Computed values

[r2SCAN+D3(BJ)] As2SO [P-1] (remark: doubtful: the cell and its end members may not have kept one structure): energy of mixing from AsS and AsO in the C2/m structure = 30.58 meV/atom